{"formula": "rhombohedral InAlSb2", "sg": "R3m, #160", "case": "(11-20)-oriented surface, 11.2 Å thin film", "xc": "PBEsol", "ionization energy [eV]": 4.73}
{"formula": "CoCl3", "case": "neutral chlorine-on-cobalt antisite in a sheet, cell size N_atoms = 32", "xc": "PBEsol", "ionization energy [eV]": 6.54}
{"formula": "triclinic CsTiSeS2", "sg": "P-1, #2", "case": "(1 0 0)-oriented surface, 10.8 Å thin film", "xc": "AM05", "ionization energy [eV]": 4.70}
{"formula": "HfTe5", "sg": "Cm", "case": "sheet, 2 layers", "xc": "rVV10", "remark": "doubtful", "ionization energy [eV]": 4.84}
{"formula": "KNaZnSe2", "case": "(001) film, about 8 Å thick (on the ordered crystal's own axes)", "xc": "HSE06", "ionization energy [eV]": 5.23}
{"formula": "monoclinic Rb2NaMnO4", "sg": "P2_1/m, #11", "case": "(0 1 0)-oriented surface, 11.9 Å thin film", "xc": "PBEsol", "ionization energy [eV]": 3.33}
{"formula": "monoclinic Bi3AsS3", "sg": "P2_1/m, #11", "case": "(0 1 0)-oriented surface, 4.1 Å thin film", "xc": "HSE06", "ionization energy [eV]": 5.59}
{"formula": "monoclinic SrS2", "sg": "C2/c, #15", "case": "(0 1 0)-oriented surface, 9.0 Å thin film", "xc": "HSE06", "ionization energy [eV]": 5.07}
{"formula": "rhombohedral HfZr2S3Se3", "sg": "R3, #146", "case": "2D slab, 2 ML", "xc": "LDA", "remark": "doubtful", "ionization energy [eV]": 6.10}
{"formula": "rhombohedral SnSe2", "sg": "R-3m, #166", "case": "2D slab, 3 ML", "xc": "PBEsol+D3(BJ)", "ionization energy [eV]": 5.88}
{"formula": "ScPS4", "sg": "P-1", "case": "sheet, 2 layers", "xc": "HSE06+D3", "ionization energy [eV]": 7.13}
{"formula": "Sr2Cu2HfSe5", "sg": "C2/m", "case": "(010) surface, 8.0 Å film", "xc": "HISS+SOC", "ionization energy [eV]": 5.41}
{"formula": "Al5P2Sb3", "sg": "I-4m2", "case": "(100) surface, 4.2 Å film", "xc": "PBEsol", "ionization energy [eV]": 5.01}
{"formula": "hexagonal Ca2Zn2SiGe", "sg": "P-6m2, #187", "case": "(11-20)-oriented surface, 4.2 Å thin film", "xc": "r²SCAN+D3(BJ)", "ionization energy [eV]": 3.24}
{"formula": "4H-Ge", "case": "(10-11)-oriented surface, 7.6 Å thick hydrogen-passivated film", "xc": "WC", "ionization energy [eV]": 4.46}
{"formula": "RbBS2", "case": "(11-20)-oriented film, thickness ≈ 8 Å", "xc": "vdW-DF-C09", "ionization energy [eV]": 3.86}